| formula | space group | method | remark | ΔH<sub>mix</sub> relative to Hf<sub>5</sub>Mo (Cmmm) and Nb<sub>5</sub>Mo (Cmmm) [meV/atom] |
|---|---|---|---|---|
| HfNb<sub>4</sub>Mo | Amm2 | DFT-LDA | doubtful: it includes the strain energy of another functional's geometry | 34.35 |